First-principles data

| Crystal | Symmetry | System | Method | Remark | Result |
|---|---|---|---|---|---|
| In-Ga-Zn oxide (amorphous, 3:1:2 metal atomic ratio) | - | undefected host, quenched structure no. 2 | LAK ΔSCF on r2SCAN geometries | such values missed their lab check; a learned potential made the glass | shift of the mean ΔBE (O 1s − In 3d) from its value in crystalline In₂O₃ -0.02 eV; change in the mean core-level separation Eb(O 1s) − Eb(Ga 2p) compared with the β-Ga₂O₃ crystal -0.47 eV; shift of the mean ΔBE (O 1s − Zn 2p) from its value in crystalline ZnO -0.32 eV |
| am-HfO₂ with 6.7 F per nm² of surface | - | reaction Hf* + 4 F* + 3 C2H6(g) → Hf vacancy + HfF(C2H5)3(g) + 3 HF(g) at a top Hf atom (originally bonded to 5 F and 1 O), cell area 1.19 nm² | rev-vdW-DF2//r2SCAN+rVV10 | r2SCAN+rVV10 missed its lab check on which materials etch; one patch of a glass that a learned potential made; the surface is metastable, as it has a lower form | overall reaction energy, normalized per atom removed 10.69 eV |
| LaAu₂ | P6/mmm | - | r2SCAN + Boltzmann transport with electron-phonon scattering | this method missed its lab check; the lattice has imaginary phonons at 295 K in one or more functionals; the phonons aren't converged | phonon-limited electrical resistivity along a at 295 K 29.6 μΩ cm; ρph along the c axis at 295 K 40.3 μΩ cm; 295 K lattice-scattering resistivity ρph (harmonic mean over the three principal axes) 32.5 μΩ cm; electron mean free path λ at 295 K, from the ρλ product and the phonon-limited resistivity 3.81 nm |
| the aqueous cleavage of the Si-H bond of SiH(SiH3)2-H (a cluster model of silicon) by HF with HCl | - | 3 further explicit waters, etchant at 1 mol/L, its parts already together, direct path with no adduct | ωB97M-V/C-PCM//B3LYP-D4 | this method missed its lab check; the change with temperature is unreliable | log10(k_Eyring/s⁻¹) per bond at 80 °C with 1 mol/L pre-associated etchant -4.0 |
| Zn | P6₃/mmc | γ-line for a rigid shift of 1/3[-12-10] on the (10-10) plane | PBEsol on r2SCAN geometries | not checked against measurements | γus (normal relaxation only) 636 mJ/m² |
| F in place of one Cu atom 1.0 Å below the Al-terminated θ-CuAl2(001) surface | - | F relaxes off the site | BEEF-vdW on rescaled rev-vdW-DF2 geometries | the same calculation in rev-vdW-DF2 missed its lab check on pure metals | formation energy of substitutional F on the Cu site relative to HF(g) − 1/2 H₂(g) and Cu(s) -0.70 eV; segregation energy relative to the equivalent site 3.5 Å below the surface (negative if this site is favored) -1.53 eV |
| [Si(H₃SiO₄)(OH)₃] dissolved in water | - | tetrahedral, singlet, ligand bound by 1 O, protonated at O ×3; ligand, in any protonation state: silicate | B3LYP-D4/C-PCM with no outer waters | - | Si-O(ligand) coordination bond length 1.619 angstrom; d_min(Si–OH) 1.631 angstrom; maximum Si–OH bond distance 1.636 angstrom |
| reduced-density amorphous InGaZnO₄ (ρ = 5.53 g cm⁻³) | - | In atom (bonded to 6 O; 2.82 Å from the defect) at interstitial H (charge -1; as a hydroxyl; nearest metals Ga at 2.3 Å, Zn at 2.6 Å, In at 2.8 Å, In at 2.8 Å and Zn at 2.9 Å) | r2SCAN | such values missed their lab check, which had only other elements; a learned potential made the glass; it may ionize in a larger cell; metals trap two of the electrons, and in HSE06 such forms are almost never as stable as charge +1; includes a lasting rearrangement of the glass | ¹¹⁵In nuclear quadrupole coupling constant (C_Q) -155 MHz; ηQ 0.59 |
| MoCl₅(g) + 13/8 Si₂H₆(g) → MoSi₂(s) + 5/4 SiCl₄(g) + 39/8 H₂(g) | - | - | rev-vdW-DF2 | this method missed its lab check, putting depositions too far uphill | ΔE_elec of reaction -5.27 eV; thermodynamic driving force as ΔG of reaction at 200 °C, each gas at 1 bar -6.85 eV; thermodynamic driving force as ΔG of reaction at 300 °C, each gas at 1 bar -7.14 eV; thermodynamic driving force as ΔG of reaction at 400 °C, each gas at 1 bar -7.44 eV |
| ZrCd | P4/nmm | r2SCAN-optimized geometry | r2SCAN + Boltzmann transport with a constant relaxation time | this method missed its lab check on Hall coefficients for a constant mean free path; a component's sign depends on the scattering that is assumed | weak-field ordinary Hall coefficient at 295 K with the magnetic field along the a axis 5.92 ×10⁻¹⁰ m³/C; low-field ordinary RH (295 K, H ∥ c) 0.298 ×10⁻¹⁰ m³/C; ordinary Hall coefficient R0 in the weak-field limit at 295 K, averaged over directions (negative for electron-like carriers) 4.05 ×10⁻¹⁰ m³/C |
| formation of [Ni(C₂O₄)₂(H₂O)₂]²⁻ from [Ni(C₂O₄)(H₂O)₄] and C₂O₄²⁻ with release of 2 H₂O in aqueous solution | - | ligand, in any protonation state: oxalate | ωB97M-V/SMD//B3LYP-D4 with 12 explicit outer waters | this method missed its lab check; the method's mean absolute error on like measurements is 1.8 log units | base-10 logarithm of the binding constant K at 25 °C 4.0; standard Gibbs free energy change for the reaction at 25 °C -23.1 kJ/mol |
| a-MoO₃ with 4.1 OH/nm² (Mo native oxide model) | - | reaction O-H* + Mo(cht)(CO)3 → O-Mo(CO)3(cht·H)* (Mo(cht)(CO)3 = tricarbonyl(cycloheptatriene)molybdenum), 1.46 nm² slab cell, gas phase at 10 Pa | transition-state theory on HSE06-D3(BJ)//r2SCAN+rVV10 | r2SCAN+rVV10 missed its lab check on sticking probabilities; an electron probably moves on adsorption; its electronic state is in doubt; one patch of a glass that a learned potential made; with estimated vibrations | log10[k(250 °C)/s⁻¹] for the adsorbed precursor state reacting -8.3 |